DFT results

NbIr (space group P4/mmm), Cr substituting for Nb, 1 in 16; hybrid DFT (HSE06); substitution energy: 1.47 eV
ordered CoGe0.2Si0.8 (space group P4/m, #83), (110)-oriented surface, 13.6 Å film; DFT (PBEsol); calculated energy band gap: 0.00 eV
Bi2 Ge3 S6 (space group Cm, #8), Cl_S center (site 3 of 6), 1 in 18; r2SCAN+rVV10; cell parameter a: 6.534 Å; lattice parameter b: 3.769 Å; lattice constant c: 21.03 Å; avg. dopant–NN distance (3 neighbors): 2.862 Å; relative change in volume per atom: 1.874 %
Sc4TlIn3Se8 (space group R-3m); GW (G₀W₀@r2SCAN); calculated energy band gap: 0.69 eV